Calculated properties

At the DFT-HSE06 level, Ru8Ga (I4/mmm) (at the lattice parameters of Cu8Ga) shows a calculated band gap of 0.00 eV.